Computed values

Formula  Symmetry  Functional  Shear modulus [GPa]  Young's modulus [GPa]
CaSnN2  R-3m  r2SCAN  103  255
AgGaHfS4  Imma  r²SCAN+rVV10  27  74
AlCo8Fe3Mn4  Pm-3m  r2SCAN  123  304
B6IrRe2  Cmcm  r2SCAN  242  587